Simulation summary

* Ru(0001) (clean surface), O atom (bonded to H and C) of intact adsorbed EtCOOH, adsorbed at an areal density of 0.99/nm²: r2SCAN ΔSCF on r2SCAN+rVV10 geometries (remark: not checked against measurements) core-level O 1s binding-energy shift (relative to O bonded to H and C in gaseous EtCOOH, after adding the adsorbate-free surface's work function) -1.75 eV, initial-state part of the O 1s shift (relative to O bonded to H and C in gaseous EtCOOH, after adding the adsorbate-free surface's work function) 1.32 eV, final-state (screening) part of the O 1s shift (relative to O bonded to H and C in gaseous EtCOOH, after adding the adsorbate-free surface's work function) -3.07 eV
* amorphous SiO2 surface with Si-CH3 species at an areal density of 4.1 nm⁻², O atom (in O4Ru; bonded to Ru, and to Si of the surface) of reacted RuO4 (turned into CH3O4Ru (with CH3 from the slab, on Si)), adsorbed at an areal density of 0.69/nm²: HSE06 ΔSCF on r2SCAN+rVV10 geometries (remark: not checked against measurements; one small patch, and a learned potential made the glass; other products may be lower) O 1s core-level shift (CLS) from the line of O bound to Ru in gas-phase RuO4 -2.36 eV
* amorphous Al2O3 surface with OH at an areal density of 7.2 nm⁻², O atom (bonded to C, and to Al of the surface) of intact adsorbed acetone, adsorbed at an areal density of 0.90/nm²: r2SCAN ΔSCF on r2SCAN+rVV10 geometries (remark: not checked against measurements; one small patch, and a learned potential made the glass; the surface is metastable, as it has a lower form; less sure, as electrons probably drifted into a level that the hole pulls down) core-level O 1s binding-energy shift (relative to O bonded to C in gaseous acetone) 0.83 eV, final-state (screening) part of the O 1s shift (relative to O bonded to C in gaseous acetone) -1.20 eV
* orthorhombic HfO2(100) on amorphous SiO2, O atom (bonded to 2 Si at 1.61 to 1.62 Å with an angle of 117°; 2.5 Å into the amorphous SiO2 from the interface) in a stack: HSE06 ΔSCF (remark: atoms' shifts narrowly missed their lab check; one small model of the interface; includes this model's interface dipole) O 1s core-level shift (CLS) from the average BE inside the orthorhombic HfO2 layer 1.54 eV
* amorphous HfO2 film on amorphous InGaZnO4, O atom (bonded to 3 Ga at 1.86 to 1.93 Å; 4.7 Å into the amorphous InGaZnO4 from the interface) in a stack: r2SCAN ΔSCF on HSE06 geometries (remark: atoms' shifts narrowly missed their lab check; one small model of the interface) ΔE_B(O 1s) referenced to the average line position inside the a-InGaZnO4 layer 1.09 eV
* amorphous In-Ga oxide (In:Ga = 1:5), O atom (neighbours Ga at 1.86 Å (which has 5 O), Ga at 1.91 Å (3 O), Ga at 1.95 Å (5 O); 2.29 Å from the defect) at an O vacancy holding one H (charge -1; as H on metal; the missing O was bonded to 3 Ga; nearest metals Ga at 1.9 Å, Ga at 2.0 Å, Ga at 2.6 Å, Ga at 3.2 Å and Ga at 3.4 Å): r2SCAN ΔSCF (remark: not checked against measurements; a learned potential made the glass; metals trap two of the electrons, and in HSE06 such forms are almost never as stable as charge +1; without the cell's charged background, about 0.2 eV higher per unit of positive charge) core-electron binding energy shift ΔCEBE of O 1s from the O mean in the defect-free film -0.90 eV
* clean TiN(100) slab, O atom (bonded to C, and to Ti of the surface; one of 2 alike) of intact adsorbed CO2, adsorbed at an areal density of 0.86/nm²: r2SCAN ΔSCF on r2SCAN+rVV10 geometries (remark: not checked against measurements) BE(O 1s) + Φ(adsorbate-free surface) − BE(O 1s, O bonded to C in CO2 gas) -7.27 eV, O 1s initial-state shift vs. C-bound O in CO2(g), adsorbate-free surface work function added -3.05 eV, O 1s final-state shift (screening part only) vs. C-bonded O in CO2(g), after adding the adsorbate-free surface work function -4.22 eV
* a-Al2O3 on ZnO(11-20), O atom (bonded to 3 Al at 1.82 to 1.89 Å; 1.9 Å into the amorphous Al2O3 from the interface) in a stack: r2SCAN ΔSCF on HSE06 geometries (remark: atoms' shifts narrowly missed their lab check; one small model of the interface; includes this model's interface dipole) O 1s BE shift (reference: mean peak position inside the ZnO) 0.50 eV